SCAN run on W5Sn (space group Cmmm) (remark: doubtful: it includes the strain energy of another functional's geometry) finished: enthalpy of formation = 0.36 eV/atom
PBEsol run on Nb2MoWS10 (space group P-4m2, No. 115) finished: enthalpy of formation = -0.41 eV/atom
r²SCAN run on Pb3S2Se (space group P63/mmc, No. 194) finished: enthalpy of formation = -0.57 eV/atom
AM05 run on Ag2LaSbTe3S (space group Pm, No. 6) (remark: doubtful: it includes the strain energy of another functional's geometry) finished: enthalpy of formation = -0.52 eV/atom
mBEEF run on Sc3AlO (space group Pm-3m, No. 221) finished: enthalpy of formation = -1.52 eV/atom
MACE-MPA-0 (machine-learned potential) run on SrP2PtO6 (space group R-3m, No. 166) finished: enthalpy of formation = -1.80 eV/atom
SevenNet-0 (machine-learned potential) run on PtGeNiSi3 (space group Pm) finished: enthalpy of formation = -0.28 eV/atom
PET-OMAD-S+D3(BJ) (machine-learned potential) run on Rb2CaSnTe4 (space group I-42m, No. 121) finished: enthalpy of formation = -0.90 eV/atom
OFR2 run on YInOSe2 (space group P4/nmm, No. 129) finished: enthalpy of formation = -1.90 eV/atom
rVV10 run on MgPt5Sn (space group P4/mmm, No. 123) finished: enthalpy of formation = -0.46 eV/atom
PBEsol run on copper molybdate (space group Cmcm, No. 63) finished: enthalpy of formation = -1.47 eV/atom; vs observed: CuMoO4 (P-1): formation enthalpy = -225 kcal/mol, or -1.63 eV/atom (298 K)
r²SCAN run on Sc2CrCo3 (space group R-3m, No. 166) finished: enthalpy of formation = -0.11 eV/atom
PET-OMat-S (machine-learned potential) run on VAu2 (space group Immm, No. 71) (remark: not the ground state; doubtful: it relaxed to a cell whose proportions differ from the given one's by over 8%) finished: enthalpy of formation = -0.02 eV/atom
r²SCAN run on TiNi6As (space group P4/mmm, No. 123) finished: enthalpy of formation = -0.30 eV/atom
PBEsol run on BeHgZn3S5 (space group Imm2, No. 44) finished: enthalpy of formation = -0.70 eV/atom
r2SCAN-L run on Nb3VCr2Co2 (space group Cmmm, No. 65) (remark: doubtful: it includes the strain energy of another functional's geometry) finished: enthalpy of formation = -0.02 eV/atom
RPA@PBEsol run on VMo2C2 (space group R-3m, No. 166) (remark: doubtful: it includes the strain energy of another functional's geometry) finished: enthalpy of formation = -0.25 eV/atom
PBEsol run on VTiTaSi3 (space group Imm2) finished: enthalpy of formation = -0.21 eV/atom
PBEsol run on BaSiP2O8 (space group C2/m, No. 12) finished: enthalpy of formation = -2.73 eV/atom
PET-OMat-S (machine-learned potential) run on diplatinum silicide (space group Fm-3m, No. 225) finished: enthalpy of formation = -0.71 eV/atom; vs observed: Pt2Si (I4/mmm): formation enthalpy = -213.4 kJ/mol, or -0.73719 eV/atom
MACE-MPA-0 (machine-learned potential) run on IrS2 (space group P42/mnm) finished: enthalpy of formation = -0.20 eV/atom; vs observed: IrS2 (Pnma): formation enthalpy = -138 kJ/mol
r²SCAN run on YLuSn (space group P4/nmm) finished: enthalpy of formation = -0.72 eV/atom
r²SCAN run on LiAu4 (space group Immm, No. 71) finished: enthalpy of formation = -0.25 eV/atom
PET-OMAD-S (machine-learned potential) run on SnCd3SeTe3 (space group R3m, No. 160) finished: enthalpy of formation = -0.31 eV/atom
rev-vdW-DF2 run on LiGeBiTe3 (space group P3m1, No. 156) finished: enthalpy of formation = -0.40 eV/atom
r²SCAN run on Hg2MgTe3 (space group I4/mmm, No. 139) finished: enthalpy of formation = -0.35 eV/atom
HSE06 run on YSH (space group P-6m2, No. 187) (remark: doubtful: it includes the strain energy of another functional's geometry) finished: enthalpy of formation = -1.73 eV/atom
r²SCAN run on Mo7Rh6 (space group R-3m, No. 166) finished: enthalpy of formation = 0.02 eV/atom
LDA run on La4CoBi2 (space group I4/mmm) (remark: doubtful: it includes the strain energy of another functional's geometry) finished: enthalpy of formation = -0.68 eV/atom
r²SCAN run on Sr2IrPtO6 (space group P-3m1, No. 164) finished: enthalpy of formation = -1.64 eV/atom
SevenNet-l3i5 (machine-learned potential) run on AlCu7 (space group P-6m2, No. 187) finished: enthalpy of formation = -0.10 eV/atom
vdW-DF3-opt2 run on ScPtAlGe (space group Cmcm, No. 63) (remark: doubtful: it includes the strain energy of another functional's geometry) finished: enthalpy of formation = -0.87 eV/atom